First-principles data

crystal	system	functional	remark	⁶⁷Zn quadrupole coupling constant (C_Q) [MHz]
amorphous InGaZnO4 (cooled at 3 K/ps)	Zn atom (bonded to 5 O; 2.66 Å from the defect) at interstitial H (charge +1; as a hydroxyl; nearest metals Zn at 2.3 Å, Ga at 2.4 Å, Zn at 2.4 Å, In at 2.6 Å and Zn at 2.7 Å)	HSE06 on r2SCAN geometries	such values missed their lab check; a learned potential made the glass	-15.8